Computed values

Formula, Theory, Remark, Result
Co diffusion along the Σ5 (210)[001] symmetric tilt grain boundary in fcc Cu, RPBE, the same calculation in r2SCAN missed its lab check, "substitutional cobalt energy relative to the most stable cobalt state there 0.00 eV; energy of the Co_Cu–V_Cu pair relative to the most stable Co state there 0.45 eV; ΔE_int for Co (interstitial or interstitialcy, relative to the most stable Co state there) 0.30 eV"
Co diffusion along the (11-22)[1-100] symmetric tilt grain boundary in hcp Ru, DFT-PBEsol, the same calculation in r2SCAN missed its lab check, "substitutional cobalt energy relative to the most stable cobalt state there 0.00 eV; energy of the Co_Ru–V_Ru pair relative to the most stable Co state there 2.46 eV; ΔE_int for Co (interstitial or interstitialcy, relative to the most stable Co state there) 2.60 eV"